{"compound": "a-SiO2 carrying 2.1 trimethylsilyloxy groups and 2.1 OH per square nanometre", "system": "surface O atom (bonded to H and Si, and to Mo of the adsorbate; donating an H bond to O; 3.0 Å below the adsorbate-free surface's top heavy atom) beside intact adsorbed MoF6, adsorbate coverage of 0.69 per nm²", "method": "r²SCAN ΔSCF on r²SCAN+rVV10 geometries", "remark": "its lab check passed, but had no case like this; one small patch, and a learned potential made the glass; the surface is metastable, as it has a lower form; at best metastable, as a reacted form is lower", "O 1s core ionization energy (relative to the vacuum level of the surface with no adsorbate, calibrated using one experimental peak) [eV]": 538.45, "O 1s binding energy shift relative to the substrate peak [eV]": 0.87, "initial-state part of BE(O 1s) − BE(substrate O 1s) [eV]": 0.96, "core-hole screening contribution to the O 1s BE shift relative to the substrate signal [eV]": -0.09}
{"compound": "an O vacancy near the interface of orthorhombic HfO2(100) on amorphous SiO2", "system": "1.8 Å into the orthorhombic HfO2 from interface 1, total charge 0, reaction: the O vacancy + H2 → 2 H on its cations", "method": "RPBE", "remark": "one path at one site in one model; an end point may not be fully relaxed; not checked against measurements", "energy change from the isolated neutral site and gaseous H2 to the initial state [eV]": 0.32}
{"compound": "the aqueous cleavage of the Y-O bond of Y(OH)F(H2O)-OY(OH)2(H2O) (a cluster model of Y2O3) by F⁻", "system": "3 further explicit waters, etchant at 1 mol/L, a path on which the metal first binds the new group", "method": "LC-ωPBE-D3(BJ)/SMD//B3LYP-D4", "remark": "this method missed its lab check; rough, as its top isn't a saddle; the metal has fewer neighbors than in many solids, so may react far more easily than its film; the metal may hold too few waters; ωB97M-V's barriers on metals are below measured ones; forms with a further bridge, which can be much lower, were left out", "ΔG‡(25 °C, largest rise from reactants or any earlier minimum) [kJ/mol]": 31.5, "decadic logarithm of the Eyring–Polanyi rate per bond in s⁻¹ at 25 °C with etchant at 1 mol dm⁻³": 7.3}
{"compound": "Ga/P co-substituted Hf0.5Zr0.5O2 (monoclinic, P21/c) with cation fractions of 9.38% and 9.38%, respectively", "system": "unstressed, disorder represented by a single Hf13Zr13Ga3P3O64 quasirandom cell", "method": "r²SCAN+rVV10", "remark": "not checked against measurements", "Hill-averaged bulk modulus [GPa]": 180, "Hill shear modulus, GH [GPa]": 77}
{"compound": "amorphous Ga-Zn oxide (Ga:Zn = 5:1)", "system": "Ga atom (bonded to 4 O; 3.04 Å from the defect) at an O vacancy with one H 2.2 Å away (charge -1; as H on metal; the missing O was bonded to 2 Ga and 1 Zn; the metals nearest to the vacant site are Ga at 1.6 Å, Ga at 1.7 Å, Zn at 2.4 Å, Ga at 3.0 Å and Ga at 3.1 Å)", "method": "HSE06 on r²SCAN geometries", "remark": "such values missed their lab check; a learned potential made the glass; metals trap two of the electrons", "⁷¹Ga quadrupolar coupling constant C_Q [MHz]": 14.2}
{"compound": "amorphous indium-gallium oxide (1:1 In:Ga)", "system": "O atom (neighbours Ga at 1.88 Å (which has 4 O), Ga at 1.93 Å (4 O), Ga at 1.95 Å (4 O); 2.36 Å from the defect) at an O vacancy holding one H (charge +1; as H on metal; the missing O was bonded to 2 In and 2 Ga; nearest metals Ga at 2.1 Å, In at 2.2 Å, Ga at 2.4 Å, In at 2.9 Å and In at 3.4 Å)", "method": "DFT-r2SCAN", "remark": "not checked against measurements; a learned potential made the glass; the structure isn't a minimum in HSE06; without the cell's charged background, about 0.2 eV higher per unit of positive charge; with the core hole its sign may differ", "initial-state chemical shift of the O 1s binding energy from its mean in the defect-free film [eV]": 1.23, "initial-state contribution to the O 1s binding energy shift, referenced to the same atom with no defect present [eV]": 1.07}
{"compound": "Os2Al3", "space_group": "I4/mmm, tetragonal", "system": "isolated [100] wire in vacuum, 0.47 nm in diameter,, 4 atoms per unit cell, composition Al2Os2", "method": "RPBE on rescaled r²SCAN geometries", "remark": "this method missed its lab check on elements' work functions; the relaxation wasn't fully converged", "Φ [eV]": 3.82}
{"compound": "InAlP2", "space_group": "P-4m2, tetragonal", "system": "niobium-on-indium substitution", "method": "DFT-HSE06", "emission FWHM at 300 K for electron capture in charge state +1 [eV]": 0.23}
{"compound": "aqueous conversion of [Ca(C6H5O7)(OH)(H2O)3]²⁻ (distorted capped trigonal prismatic, singlet, ligand bound by 1 alcohol OH and 2 carboxyl O, protonated at coordinated alcohol O) to [Ca(C6H4O7)(H2O)5]²⁻ (capped trigonal prismatic, singlet, ligand bound by 1 alcohol O and 1 carboxyl O)", "system": "balanced by liquid water; ligand, in any protonation state: citrate", "method": "LC-ωPBE-D3(BJ)/SMD//B3LYP-D4 with no outer waters", "remark": "not checked against measurements", "standard free energy change ΔG° at 25 °C [kJ/mol]": 34.0}
{"compound": "amorphous In-Ga-Zn-O (In:Ga:Zn = 2:1:3)", "system": "O atom (bonded to 1 In, 1 Ga and 2 Zn; 3.84 Å from the defect) at interstitial H (charge +1; as a hydroxyl; nearest metals In at 2.5 Å, In at 2.7 Å, In at 2.8 Å, Zn at 2.9 Å and Zn at 3.1 Å)", "method": "LAK on r²SCAN geometries", "remark": "such values missed their lab check; a learned potential made the glass; the sign means little, as η is near 1", "C_Q (e²qQ/h) of ¹⁷O [MHz]": -2.57}
{"compound": "4H-silicon carbide", "space_group": "P6_3mc, hexagonal", "system": "carbon-on-silicon antisite defect next to a fluorine-on-carbon substitution, hk configuration, Si(h) and C(k) sites, total magnetic moment 0 μ_B for q = +1 and 1 μ_B for q = 0", "method": "DFT-HSE06", "remark": "may be a broken-symmetry spin state", "generalised configuration coordinate offset ΔQ between the +1 and 0 charge states [amu^½ Å]": 4.83, "maximum atomic displacement between charge states +1 and 0 [Å]": 0.77}
{"compound": "α-alumina", "space_group": "R-3c, rhombohedral", "system": "gallium-on-aluminum substitution next to a copper interstitial defect, charge +3, spin 1, about C1 symmetry, nucleus: Ga with 6 O at 1.85 to 2.20 Å, part of the defect, 3.78 Å from the atom with the most spin", "method": "r²SCAN on HSE06 geometries", "remark": "the isotropic part lacks core polarization; in a test radical the isotropic part was over 25% off the all-electron value", "⁶⁹Ga isotropic hyperfine coupling [MHz]": -2.58, "b(⁶⁹Ga) (axial hf term, A∥ = a + 2b) [MHz]": 0.85}
{"compound": "gaseous OsOF3", "system": "name: trifluorooxoosmium", "method": "G0W0@ωB97X-D3(BJ)//ωB97X-D3(BJ)", "remark": "not checked against measurements", "vertical ionization energy from occupied level 7 (counted from the HOMO, degenerate levels as one) [eV]": 15.8, "vertical ionization energy from occupied level 8 (counted from the HOMO, degenerate levels as one) [eV]": 16.1, "vertical ionization energy from occupied level 9 (counted from the HOMO, degenerate levels as one) [eV]": 16.4, "vertical ionization energy from occupied level 10 (counted from the HOMO, degenerate levels as one) [eV]": 17.1, "vertical ionization energy from occupied level 11 (counted from the HOMO, degenerate levels as one) [eV]": 17.2, "vertical ionization energy from occupied level 12 (counted from the HOMO, degenerate levels as one) [eV]": 17.4}
{"compound": "reaction Ti(N(CH3)2)3(Cp)* → Ti(N(CH3)2)3* + (Cp)* on N/Ti-terminated TiN(100)", "method": "harmonic transition-state theory on rev-vdW-DF2", "remark": "this method missed its lab check on barriers; the saddle is mainly another motion than the bond's breaking", "200 °C forward rate constant, log10(k/s⁻¹)": 7.8, "300 °C forward rate constant, log10(k/s⁻¹)": 8.8, "400 °C forward rate constant, log10(k/s⁻¹)": 9.5, "log10 kb (s⁻¹ per site, unit coverages) at 300 °C": -5.3, "base-10 logarithm of the reactive sticking coefficient at 300 °C": -4.8}
{"compound": "amorphous In-Ga-Zn-O (In:Ga:Zn = 2:1:1)", "system": "In atom (bonded to 4 O and 1 H; to 6 O without the defect; 1.94 Å from the defect) at an O vacancy with one H 2.2 Å away (charge -1; as H on metal; the missing O was bonded to 1 In and 2 Ga; the metals nearest to the vacant site are Ga at 1.0 Å, Ga at 1.8 Å, In at 2.7 Å, In at 3.0 Å and Zn at 3.4 Å)", "method": "DFT-r2SCAN", "remark": "such values missed their lab check, which had only other elements; a learned potential made the glass; metals trap two of the electrons, and in HSE06 such forms are almost never as stable as charge +1; the sign means little, as η is near 1", "¹¹⁵In C_Q [MHz]": -203, "quadrupole asymmetry parameter η": 0.90}
{"compound": "zincblende gallium arsenide", "system": "oxygen-on-arsenic substitution next to a silicon-on-gallium substitution, charge 0, Cs symmetry, local vibrational mode: the highest of 4, shared by the defect's O and Si", "method": "RPBE at r²SCAN's lattice", "harmonic frequency calculated in the 64-atom host supercell with one k-point [cm-1]": 833}
{"compound": "H–Ge(111) (one H on each surface Ge)", "system": "ordered monolayer of the alkyne C12H5F17 (Ge-H* + R-C≡CH → Ge-CH=CHR*, R = 1H,1H,2H,2H-perfluorodecyl), coverage 2.41 molecules nm⁻², 1 per surface cell", "method": "rev-vdW-DF2", "remark": "this kind of calculation missed its lab check", "z_max(molecules) − z_max(uncoated surface), excluding H atoms [Å]": 11.8}
{"compound": "clean Pt(111) single-crystal surface", "system": "ordered monolayer of the phosphonic acid C12H27O3P (R-PO(OH)2 → RPO3* + H2, R = dodecyl)", "method": "BEEF-vdW on rev-vdW-DF2 geometries", "remark": "not checked against measurements; a small difference, which magnifies errors", "incremental reaction energy per added molecule (3.75 → 4.28 nm⁻², negative if exothermic) [eV]": 0.7, "incremental reaction energy per added molecule (4.28 → 5.00 nm⁻², negative if exothermic) [eV]": 1.7}
{"compound": "nitrogen-deficient layered hexagonal GaN (no buckling allowed) with Mg at a cation fraction of 18.8% compensated by vacancies at 6.25% of the nitrogen positions", "system": "unstressed, disorder represented by a single Ga39Mg9N45 quasirandom cell", "method": "DFT-r2SCAN", "remark": "not checked against measurements; a structure wasn't relaxed in its final electronic state; a structure has almost no gap, so the k-mesh may be too coarse", "ΔE relative to wurtzite [meV per formula unit]": 329.8}
{"compound": "reaction Rh(hfac)(CO)2* → Rh(CF3C(O)CC(CF3)O)(CO)2* + H* on Rh(211) precovered with 1.1 hfac per nm²", "system": "1.78 nm² cell, hfac: hexafluoroacetylacetonate", "method": "optB88-vdW//rev-vdW-DF2", "remark": "the same calculation in rev-vdW-DF2 missed its lab check on clean surfaces' barriers; a lower path, on which other bonds change too, may exist", "forward activation barrier from the adsorbed reactant [eV]": 1.90, "transition-state energy relative to the gas-phase reactant [eV]": -1.46}
{"compound": "wurtzite AlN with Be on 12.5% of the cation sites and Ge on 12.5% of the cation sites", "system": "stress-free, one quasi-random Al36Be6Ge6N48 cell", "method": "HSE06 on r²SCAN+rVV10 geometries", "remark": "this method missed its lab check", "calculated VBM–CBM gap (counting any defect levels) [eV]": 4.3}
{"compound": "the reaction OH* → H* + O* on Ru/Si-terminated CsCl-type RuSi(110) precovered with 12.3 Si per nm²", "system": "0.97 nm² cell", "method": "harmonic transition-state theory on r²SCAN+rVV10//rev-vdW-DF2", "remark": "the same calculation in rev-vdW-DF2 missed its lab check on clean surfaces' barriers", "200 °C forward rate constant, log10(k/s⁻¹)": 5.7, "300 °C forward rate constant, log10(k/s⁻¹)": 6.9, "400 °C forward rate constant, log10(k/s⁻¹)": 7.8, "log10 kb (s⁻¹ per site, unit coverages) at 300 °C": -6.0}
{"compound": "amorphous InGaZnO4", "system": "In atom (with a share of the trapped electrons; neighbours O at 2.09, 2.15, 2.19 and 2.45 Å; nearest metal Zn at 2.65 Å; 1.82 Å from the defect) at an O vacancy holding one H (charge -1; as H on metal; the missing O was bonded to 2 In, 1 Ga and 1 Zn; nearest metals In at 1.8 Å, Zn at 1.9 Å, Ga at 2.3 Å, In at 2.6 Å and Zn at 3.0 Å)", "method": "r²SCAN ΔSCF", "remark": "not checked against measurements; a learned potential made the glass; it may ionize in a larger cell; metals trap two of the electrons, and in HSE06 such forms are almost never as stable as charge +1; without the cell's charged background, about 0.2 eV higher per unit of positive charge", "In 3d core-level binding energy shift relative to the In average in the defect-free film [eV]": -1.19}
{"compound": "Y2O3 glass", "system": "reaction Y-O + NH3 → Y-NH2 + H-O of one molecule with one Y-O bond, for one 2.21 Å bond chosen as representative, with 6 O around the Y under attack and 4 Y around the leaving O, at 94°, 106° and 132° to the bond", "method": "PBE0-D3(BJ) on r²SCAN+rVV10 geometries", "remark": "a learned potential made the glass; the attacked bond doesn't fully break", "calculated Γ-point electronic gap of the cell in the reaction's final state [eV]": 5.72}